Calculated properties

| crystal | space group | case | theory | remark | result |
|---|---|---|---|---|---|
| Ag at the coincidence interface of Cu(111) with Ta-terminated WC-type TaN(0001) | - | one solute atom per 0.66 nm², matched at 4:3 surface cells, rotated by 30°, TaN strained by -0.6% and -0.6% | r²SCAN | not checked against measurements; an idealized interface, with no sites tried inside the TaN; the host has moments that may be an artifact; the conductor would break within itself first | free-surface segregation energy of a solute from a substitutional site in bulk Cu to the TaN fracture surface (negative if bound) -0.91 eV |
| rutile MgF2 | P42/mnm | As on Mg's site | G0W0 from r2SCAN + r2SCAN relaxation energies | the host's gap may be too narrow; not converged with the cell's size; not checked against measurements | ε(0/+) − E_v 7.83 eV; ε(-/0) − E_v 9.40 eV; ε(2-/-) − E_v 10.28 eV |
| single Ag adatom on free-standing monolayer h-BN with an H-terminated six-atom ring vacancy (6 rim atoms, one H each) | - | - | rev-vdW-DF2 on r2SCAN+rVV10 geometries | not checked against measurements | out-of-plane migration barrier through the layer from the landing site 0.86 eV |
| rutile GeO2 | - | substitutional arsenic on the germanium site neighboring an oxygen monovacancy, charge +1 | r²SCAN | - | Bader charge on a single O atom at 2.1 Å from the defect centre -1.24 e; ⟨q_Bader⟩ over 2 O atoms at 2.2 Å from the defect centre -1.25 e; Bader charge on a single O atom at 2.3 Å from the defect centre -1.25 e; Bader charge on a single Ge atom at 2.4 Å from the defect centre 2.47 e; Bader charge on a single Ge atom at 2.7 Å from the defect centre 2.49 e; O Bader charge averaged over 2 atoms of the type with the lower signed value among 2 types 2.8 Å from the defect center -1.28 e |
| interstitial oxygen near the interface between SiO2 and Si(110) | - | 2.0 Å into the Si from interface 1, bonded to 2 Si at charge 0 | HSE | one site in one model; shallow levels aren't counted | single stable charge state over the full range of E_F in the Si gap 0.00 e |
| BN | No. 216 | substitutional tantalum on the boron site, neutral, 2 unpaired electrons | HSE06 (partly with r2SCAN force constants) + T-matrix and Boltzmann transport | the same calculation in r2SCAN missed its lab check; leaves out scattering by the defect's spin or reorientation; the force constants are rough | κ_L at room temperature with 1 × 10¹⁷ defects/cm³ 877 W/(m K); lattice component of the thermal conductivity at room temperature with 1 × 10¹⁸ defects per cm³ 845 W/(m K); lattice thermal conductivity (LTC) with 1 × 10^19 defects/cm^3 at room temperature 683 W/(m K); phonon thermal conductivity at room temperature and a defect density of 1 × 10²⁰ cm⁻³ 290 W/(m K); κ_lat(300 K) at a defect concentration of 1×10²¹ cm⁻³ 54.5 W/(m K) |
| gas-phase dissociation V(vinyl)Cl3 → VCl3 + C2H3 | - | - | CCSD(T)//ωB97X-D3(BJ) | not checked against measurements; some of this molecule's thresholds have a large triples correction | bond dissociation energy at 0 K 2.32 eV |
| t-Hf0.5Zr0.5O2 (100) slab in vacuum (P42/nmc, 8 cation layers) | - | indexed on a 3.6 × 3.6 × 5.2 Å cell, Hf and Zr in alternate planes, 1×2 cell, bare | LDA on r2SCAN+rVV10 geometries | not checked against measurements | polymorph energy of the bulk from which the slab was cut, measured from the monoclinic (P21/c) bulk 84.5 meV per cation |
| gaseous Nb(OEt)2⁺ | - | triplet, cation of: diethoxoniobium | ωB97X-D3(BJ) | - | center–ligand internuclear distance R(Nb–O) 1.811 angstrom; θ(O–Nb–O) 127 deg |
| polar o-phase ZrO2 (Pca2_1) doped with Al on 6.25% of cation sites, with 1.56% of the O sites vacant for charge compensation and a further 3.12% vacant uncompensated | - | stress-free, one quasi-random Zr30Al2O61 cell | r2SCAN+rVV10 | - | volume per cation 33.30 Å3; average anion off-centering along the polar direction, relative to the fluorite sites 0.254 angstrom |
| gaseous WF5(SMe) | - | name: pentafluoro(methanethiolato)tungsten | binary-encounter-Bethe (BEB) theory on Hartree-Fock orbitals with an ωB97M-V threshold | not checked against measurements; Hartree-Fock's electronic state may differ from DFT's | total electron impact ionisation cross-section at 100 eV 13.2 Å²; total electron impact ionisation cross-section at 200 eV 11.7 Å²; total electron impact ionisation cross-section at 500 eV 7.54 Å²; total electron impact ionisation cross-section at 1000 eV 4.76 Å² |
| clean Ru(0001) | - | O atom (in CH2O; bonded to C, and to 2 Ru of the surface) of the adsorbed product of the step OMe* → H2C=O* + H* (earlier: OMe is adsorbed alone), coverage 0.99 per nm² | PBEsol ΔSCF on r2SCAN+rVV10 geometries | the product may have lower forms | O 1s core-level binding energy relative to E_F (calibrated against one experimental peak) 530.88 eV |
| interstitial N at the Σ5 (210)[001] symmetric tilt grain boundary in fluorite NiSi2 | - | most stable interstitial site, one solute atom per 1.30 nm² | r²SCAN | not checked against measurements | segregation energy from the NiSi2 lattice interior, interstitial reference site (negative = stable segregation) -2.69 eV |
| isolated system of one neutral lithium atom and one neutral rhenium atom | - | lowest electronic state found, relative to the separate atoms | scalar-relativistic r2SCAN | not checked against measurements | interatomic potential at 0.4 Å 703.9 eV; interatomic potential at 0.45 Å 504.5 eV; interatomic potential at 0.5 Å 368.3 eV; interatomic potential at 0.6 Å 206.8 eV |
| CCH2CH2C adsorbed on the Ir(211) surface precovered with 3.7 × 10^14 O atoms/cm² | - | 1.09 nm² cell | rev-vdW-DF2 | this method missed its lab check on clean surfaces | energy of formation from CH4(g) and H2(g) 3.16 eV; coverage-induced change in adsorption energy from the clean surface (positive if weaker) 0.64 eV |
| gas-phase ion-pair formation e⁻ + nPrCOOH → CH2C(O)OH⁻ + C2H5⁺ + e⁻ | - | parent molecule: butyric acid | PBE0-D3(BJ)//ωB97X-D3(BJ) | not checked against measurements | minimum energy thermochemically required for the reaction at 0 K 10.00 eV |